With CCSD(T)//ωB97X-D3(BJ), we obtain for the gas-phase dissociative ionization e⁻ + Ru(CO)3(N2) → Ru(CO)2(N2) + CO⁺ + 2 e⁻ (remark: not checked against measurements; some of this molecule's thresholds have a large triples correction) a 0 K thermochemical limit for the reaction of 15.62 eV.